First-principles data

[DFT-PBE] PtCu(11-20) surface (P-6m2), 4.1 Å thick layer: work function = 4.97 eV